Simulation summary

## rhombohedral Ba3Mg2 intermetallic (space group R-3)
DFT-r2SCAN results
formation energy from the elements: 0.00 eV per atom

## rhombohedral Ti4Au4C3 (titanium gold carbide) (space group R-3m)
DFT-r2SCAN results
calculated density: 11.23 g/cc
E_compound − E_competing phases: -3 meV/atom
cohesion energy: 5.70 eV per atom
DOS at the Fermi level: 0.28 per eV per atom